formula; system; theory; remark; E_seg,min (from a bulk W substitutional site, negative if bound) [eV]
phosphorus at the Σ7 (321)[-111] symmetric tilt grain boundary in body-centered cubic tungsten; solute concentration at the boundary of 1 atom/0.94 nm²; DFT (r2SCAN); this method missed its lab check; -2.62